DFT results

Calculations on a complex of substitutional niobium on the zirconium site and an oxygen interstitial in monoclinic zirconium(IV) oxide (charge 0, spin 1/2, about C1 symmetry, nucleus: Nb with 7 O at 1.92 to 2.39 Å, part of the defect, 3.72 Å from the atom with the most spin) with DD-PBE0 on HSE06 geometries (remark: transition-metal guests' couplings missed their lab check; this charge is never the stable one) yield an A_iso(⁹³Nb) of -0.01 MHz and an anisotropic hyperfine constant b of ⁹³Nb (A∥ = a + 2b) of 0.34 MHz.